Simulation summary

Compound, Space group, Case, Theory, Remark, Formation energy E_f [eV]
Sn3Se2Te, #164, "V_Sn^{×} (next to 3 Se and 3 Te), 24-atom supercell, referenced to the pure elements", PET-OMat-S (machine-learned potential), -, 0.65
CdScInO4, #160, "Sc_i^{×}, 28-atom supercell, referenced to the pure elements", MACE-MPA-0 (machine-learned potential), -, -2.22
WMoSTe3, #156, "W_Te^{×} (site 2 of 3), 24-atom supercell, referenced to the pure elements", GGA-PBE, doubtful: it includes the strain energy of another functional's geometry, 4.78
GaAl3N4, #26, "V_N^{×} (site 1 of 4), 32-atom supercell, referenced to the pure elements", PET-OMat-S (machine-learned potential), -, 4.19
Cu3In2AlO6, #12, "Al_Cu^{×} (4-fold site), 36-atom supercell, referenced to the pure elements", GGA-PBEsol, -, -0.74
ZrTiC2, #166, "Ti_Zr^{×}, 28-atom supercell, referenced to the pure elements", GGA-PBEsol, -, 0.17
CaZrO3, #156, "V_Zr^{×}, +2% biaxial strain in the (0001) plane of the ordered structure, 30-atom supercell, referenced to the pure elements", vdW-DF, doubtful: it includes the strain energy of another functional's geometry, 12.46
Cu3TeS3Cl, R3m, "neutral Cu vacancy, 32-atom cell, from the pure elements", GGA-PBE, -, 0.48
Ga3PAs2, #156, "V_P^{×} (site 1 of 2), 36-atom supercell, referenced to the pure elements", PET-OMat-S (machine-learned potential), -, 3.12
HfZrSi2O8, #119, "V_O^{×} (site 1 of 2), 36-atom supercell, referenced to the pure elements", GGA-PBE, -, 5.64
aluminate sodalite Ca4Al6O12S, -, "V_Al^{×}, 46-atom supercell, referenced to the pure elements", PBEsol+D3, doubtful: it includes the strain energy of another functional's geometry, 12.73
Hf2ZrTiO8, Pmm2, "neutral Cu interstitial, 24-atom cell, from the pure elements", MACE-MPA-0 (machine-learned potential), -, 2.33
Si2N2O, Cmc21, "neutral Cu interstitial, 30-atom cell, from the pure elements", PBE+D3, doubtful: it includes the strain energy of another functional's geometry, 4.20
Mg3H4O5, #164, "V_O^{×} (site 2 of 3), 48-atom supercell, referenced to the pure elements", PBE+D2, doubtful: it includes the strain energy of another functional's geometry, 3.93
PdSe, #164, "Se_Pd^{×}, 36-atom host supercell, Se-rich regime", PET-MAD-S 1.6 (machine-learned potential), -, 1.12
GeSi9, #160, "Si_Ge^{×}, 40-atom host supercell, Ge-rich regime", GGA-PBEsol, -, -0.06
TiNb2MoN4, #10, "H_i^{×}, 32-atom supercell, referenced to the pure elements", GGA-PBEsol, -, 1.29
InPS4, #82, "In_P^{×}, 30-atom supercell, referenced to the pure elements", MACE-MPA-0 (machine-learned potential), -, 2.04
Cd2SnO4, #227, "V_Cd^{×}, 28-atom supercell, referenced to the pure elements", r²SCAN, -, 5.87
SnSi2, #156, "V_Sn^{×} (site 2 of 4), 36-atom host supercell, Sn-rich regime", PET-OMat-S (machine-learned potential), -, 2.28
Ga5P3As2, #8, "V_As^{×} (site 1 of 2), 30-atom supercell, referenced to the pure elements", GGA-PBEsol, doubtful, 2.82
SiGe5N8, #6, "Ge_i^{×}, 28-atom supercell, referenced to the pure elements", GGA-PBE, doubtful: it includes the strain energy of another functional's geometry, 4.70
Cs2AgAlCl6, #225, "Ag_Al^{×}, 40-atom supercell, referenced to the pure elements", GGA-PBEsol, doubtful, 4.29
In2GaAl3P6, #8, "V_Al^{×} (site 2 of 2), 36-atom supercell, referenced to the pure elements", GGA-PBE, -, 4.85